Computed values

Task: estimate the vdW-DF-C09 result for a sheet of WSeTe (two layers, turned 180°, Te over a hollow) (remark: doubtful).
Answer: ionization potential 5.5 eV

Q: What does PBE+D3(BJ) give for an ultrathin sheet of BiInSeTe2 (bilayer, parallel stacking, Te over In) (remark: doubtful)?
A: The ionization potential is 5.4 eV.

Task: estimate the PBE+D3(BJ) result for an ultrathin sheet of MoS2 (bilayer, one layer rotated by 180°, S directly above S).
Answer: ionization potential 5.7 eV

Q: What does MS2 give for an ultrathin sheet of BiSbSe3 (remark: doubtful)?
A: The ionization potential is 5.7 eV.

Task: estimate the PBE+D3(BJ) result for an ultrathin sheet of InGaTe2 (2L, θ = 180°, Te atop In) (remark: doubtful).
Answer: ionization potential 5.1 eV

Task: estimate the DFT (LDA) result for an ultrathin sheet of Bi2Se3 (2L, θ = 180°, Se atop Bi).
Answer: ionization potential 5.7 eV

Task: estimate the rev-vdW-DF2 result for a sheet of CdCl2 (two layers, turned 180°, Cl over Cd).
Answer: ionization potential 8.1 eV

Q: What does PBE+D3(BJ) give for an ultrathin sheet of BiSbSeTe2 (2L, θ = 180°, Te atop Se) (remark: doubtful)?
A: The ionization potential is 5.4 eV.

Task: estimate the HSEsol result for a sheet of PbSb2Te4 (two layers, parallel, Te over Te).
Answer: ionization potential 5.2 eV

Task: estimate the MS2 result for an ultrathin sheet of SnS2 (two stacked monolayers, same orientation, sulfur above deeper-lying sulfur).
Answer: ionization potential 7.0 eV

Task: estimate the rev-vdW-DF2 result for an ultrathin sheet of WTe2.
Answer: ionization potential 4.9 eV

Q: What does MS2 give for an ultrathin sheet of GaS (bilayer, one layer rotated by 180°, S directly above S)?
A: The ionization potential is 6.3 eV.